First-principles data

Q: What does r²SCAN give for In4BAsSb4 (R-3m)?
A: The density is 6.952 g/cc, the ⟨d_NN⟩ is 2.822 Å, the lattice parameter a is 4.021 Å, the cell length c is 52.80 Å and the mean distance between the boron site and the 6 closest atoms is 2.637 Å.

Task: estimate the PBEsol result for InAlSb2 (P-6m2).
Answer: density 5.204 g/cc, ⟨d_NN⟩ 2.805 Å, lattice parameter a 4.858 Å, cell length c 6.016 Å and mean distance between the antimony site and the 5 closest atoms 2.886 Å

Q: What does PBE give for hexagonal titanium tantalum aluminum carbide (TiTaAlC) (P6̄m2, #187)?
A: The density is 7.811 g/cc, the ⟨d_NN⟩ is 2.329 Å, the lattice parameter a is 3.079 Å and the cell length c is 27.73 Å.

Task: estimate the PBEsol result for cubic perovskite calcium zirconate (at 2.5 GPa) (remark: doubtful).
Answer: density 4.381 g/cc
As measured, CaZrO3 (perovskite type, Pnma) at ambient pressure has a density of 4.621 g/cm³ (X-ray cell volume).

Task: estimate the PBEsol result for orthorhombic lutetium lanthanum gallium oxide (Lu₃La₃Ga₂O₁₀) (Fmm2, #42).
Answer: density 8.271 g/cc, ⟨d_NN⟩ 2.130 Å, lattice parameter a 8.925 Å, b 11.24 Å, cell length c 9.930 Å and mean distance between the lutetium site and the 8 closest atoms 2.384 Å

Q: What does PBEsol give for 3C-silicon carbide (F4̄3m, #216) (-1% biaxial strain in the (001) plane)?
A: The density is 3.258 g/cc, the ⟨d_NN⟩ is 1.879 Å, the shortest center-to-vertex distance in the Si coordination polyhedron is 1.879 Å, the maximum first-shell Si–neighbour separation r_max is 1.879 Å and the out-of-plane strain ε_⊥ for the (001) orientation is 0.695 %.
Measurements on unstrained SiC (β, cubic, F-43m) find a density of 3.21 g/cm³ (theoretical).

Q: What does PBEsol give for V6SiGe (P-6m2)?
A: The density is 6.471 g/cc, the ⟨d_NN⟩ is 2.547 Å, the lattice parameter a is 5.264 Å, the cell length c is 4.345 Å and the mean distance between the silicon site and the 12 closest atoms is 2.633 Å.

Task: estimate the PBEsol result for rhombohedral scandium indium gallium nitride (Sc₂InGa₂N₅) (R3̄m, #166).
Answer: density 6.379 g/cc, ⟨d_NN⟩ 2.194 Å, lattice parameter a 3.145 Å, cell length c 37.76 Å and mean distance between the gallium site and the 6 closest atoms 2.171 Å

Task: estimate the r²SCAN result for hexagonal potassium phosphide (P6₃/mmc, #194).
Answer: density 1.758 g/cc, ⟨d_NN⟩ 3.299 Å, lattice parameter a 5.677 Å, cell length c 10.04 Å and mean distance between the phosphorus site and the 11 closest atoms 3.511 Å
In the lab, it shows a = 5.69 Å (hexagonal).

Task: estimate the PBEsol result for trigonal magnesium zinc telluride (MgZn₂Te₃) (P3m1, #156).
Answer: density 5.011 g/cc, ⟨d_NN⟩ 2.653 Å, lattice parameter a 4.362 Å, cell length c 21.63 Å and mean distance between the tellurium site and the 4 closest atoms 2.684 Å

Task: estimate the PBE result for monoclinic lithium niobate (C2/m, #12).
Answer: density 3.905 g/cc, ⟨d_NN⟩ 1.973 Å, lattice parameter a 5.085 Å, b 9.755 Å, cell length c 5.144 Å and ∠(a, c) of the conventional cell 99.69 degrees
As measured, LiNbO3 (R3c) has a density of 4.647 g/cm³ (single crystal, congruent composition).

Task: estimate the PBEsol result for AgAuY2O4 (P-6m2).
Answer: density 7.022 g/cc, ⟨d_NN⟩ 2.079 Å, lattice parameter a 3.512 Å, cell length c 12.10 Å and mean distance between the yttrium site and the 6 closest atoms 2.264 Å